Computed values

interstitial O at the (9 -5 -4 -3)/(-3 8 -5 -7) asymmetric grain boundary (77°) of hcp Ru, ML-potential energy ranking 110 of 116 (1 = lowest energy), solute loading 1.09 atoms per nm²
functional: DFT-r2SCAN
closest O-Ru approach: 1.89 Å
net Bader charge of the O solute atom: -0.97 e
Voronoi polyhedron volume of the O impurity: 9.9 Å3